DFT results

MgSiO3 (magnesium metasilicate), thin (100)-oriented layer, thickness: approx. 12 Å, indexing: ordered cell, substitution: Se for outermost O / r2SCAN+D3(BJ) / IP: 4.2 eV
MoOS (space group F-43m, cubic), (1 1 0) face, 9.8-Å-thick slab / RPBE / work function Φ: 4.4 eV